DFT results

Crystal & Space group & Case & measured & Method & Remark & Result \\
\hline
La4Pt6O19 & Pn-3 & (100) surface & - & r2SCAN & - & work function 5.23 eV \\
FeLiO$_{4}$Sn & Pnma & - & - & r2SCAN+U & - & modulus of rigidity 62 GPa; Young's modulus E 157 GPa \\
C$_{6}$Ge$_{3}$Se$_{6}$Ta$_{12}$Tl & P$\bar{6}$2m & - & - & r2SCAN & - & magnetic moment per atom 0.00 Bohr magnetons per atom \\
CsSrRuIr3Si2As2 & Pmm2 & - & - & r2SCAN & - & Wulff-averaged surface energy 0.68 J m-2; fraction of the Wulff shape covered by the predominant {hkl} family 58 %; Wulff shape flatness 3.42; elongation of the Wulff shape 1; sphericity of the Wulff shape 0.74; ΔE$_{f}$ (5 nm particle) -0.585 eV/atom \\
AuCaI$_{5}$Mg & C2/m & - & - & r2SCANh & - & formation energy from the elements -1.19 eV/atom \\
B2S3 & R-3 & - & - & optB86b-vdW & - & magnetic moment per atom 0.00 Bohr magnetons per atom \\
Li$_{8}$Mn$_{13}$O$_{32}$ & R32 & neutral oxygen monovacancy (VO) & - & r2SCAN & - & net magnetic moment of the vacancy supercell relative to the pristine supercell 2 μB \\
Ba3Ti2O5Br2 & I4/mmm & - & - & r2SCAN+rVV10 & the magnetic order is undecided & magnetic moment per atom 0.00 Bohr magnetons per atom \\
LiMgO$_{6}$SbTi & R3 & - & - & r2SCAN & - & modulus of rigidity 71 GPa; Young's modulus E 180 GPa \\
BaPd$_{3}$Y$_{2}$ & Cmcm & - & - & r2SCAN & - & density ρ 7.08 g/cm3; decomposition energy (negative if stable) 78 meV atom⁻¹; crystal binding energy relative to isolated atoms 4.50 eV/atom; N(E$_{F}$) 0.53 per eV per atom \\
CsAl3Si2F18 & P3m1 & - & - & r2SCAN & - & formation energy from the elements -3.57 eV/atom \\
Ba$_{3}$Fe$_{2}$O$_{8}$Ti & P4/mmm & oxygen self-interstitial (O$_{i}$) & - & r2SCAN+U & may include the filling of a band & O–host binding energy for a single guest atom 0.76 eV \\
BaAu2SnSe4 & Pban & - & - & r2SCAN & - & density ρ 6.59 g/cm3; decomposition energy (negative if stable) 33 meV atom⁻¹; crystal binding energy relative to isolated atoms 3.60 eV/atom \\
(010) Al$_{4}$MnNiO$_{9}$ surface & Cc & - & - & r2SCAN+U & - & specific surface energy 2.00 J m-2 \\
CuGaAlO3(OH) & Pmn21 & - & - & r2SCAN+D4 & - & formation energy from the elements -2.01 eV/atom \\
VS & P63/mmc & (010) surface & - & r2SCAN & on (010), next to V & energy of dissociatively adsorbed H$_{2}$ with adjacent fragments, using the r²SCAN functional -0.59 eV \\
Al$_{5}$Re$_{3}$Sm$_{4}$ & C222$_{1}$ & - & - & PBEsol & - & modulus of rigidity 55 GPa; Young's modulus E 140 GPa \\
NbS$_{2}$Se$_{2}$ & C2/m & - & - & G0W0 from r2SCAN (with r2SCAN's spin-orbit coupling added) & - & theoretical spin-orbit-corrected G0W0 minimum direct gap 1.88 eV; smallest vertical gap minus band gap by single-shot GW including spin-orbit effects 0.27 eV \\
Ba16Cu7ThHfTe7O48 & Amm2 & - & - & r2SCAN+U & the magnetic order is undecided & magnetic moment per atom 0.01 Bohr magnetons per atom \\
Al$_{2}$OsRuSi & I4mm & - & - & r2SCAN & - & modulus of rigidity 147 GPa; Young's modulus E 362 GPa \\
Cd$_{3}$F$_{2}$O$_{4}$Si & Pnma & bromine incorporated on the oxygen sublattice (BrO) & - & a hydrogen-like model (on r2SCAN's band mass) & a hydrogen-like estimate & donor transition level below the conduction band minimum 0.06 eV; distance of the deepest charge transition level from the closer band edge 0.06 eV \\
AlLa$_{2}$Rh$_{4}$Sc & I4/mmm & - & - & r2SCAN & - & magnetic moment per atom 0.00 Bohr magnetons per atom \\
HgSe & C2/c & - & HgSe (F-43m): density = 8.25 g/cm³ (300 K), cohesive energy = 1.82 eV per atom (298 K) & r2SCAN+rVV10 & - & density ρ 8.67 g/cm3; crystal binding energy relative to isolated atoms 1.94 eV/atom \\
La$_{2}$OTe$_{2}$ & Ibam & - & - & PBEsol & - & formation energy from the elements -2.27 eV/atom \\
AlAs$_{2}$RbS$_{5}$ & P1 & - & - & HSE06 & - & theoretical E$_{g}$ (direct) 3.05 eV; theoretical SOC-corrected band gap 2.65 eV \\
(102) Ir$_{3}$Nb$_{3}$Os$_{2}$ surface & P4$_{2}$/n & - & - & r2SCAN & - & specific surface energy 2.58 J m-2 \\
CsNi16Al10Te2 & P4/mmm & - & - & PBEsol & - & formation energy from the elements -0.56 eV/atom \\
AlFO$_{4}$W & C2/c & hydrogen in an interstitial position (H$_{i}$) & - & r2SCAN, against HSE06's band edges & - & acceptor ionization energy 4.68 eV; formation energy of H_i⁺ at the VBM relative to H$_{2}$ gas -2.37 eV \\
LaY2ScNi4 & Pmm2 & - & - & r2SCAN & - & magnetic moment per atom 0.00 Bohr magnetons per atom \\
chalcopyrite BeSiAs2 & I-42d & - & - & r2SCAN & - & density ρ 4.10 g/cm3; decomposition energy (negative if stable) -118 meV atom⁻¹; crystal binding energy relative to isolated atoms 3.85 eV/atom \\
NaPt$_{8}$ & C2/m & - & - & r2SCAN & - & modulus of rigidity 72 GPa; Young's modulus E 195 GPa \\
Mn2Fe7Si3 & P-1 & (012) surface & - & r2SCAN & - & specific surface energy 1.86 J m-2 \\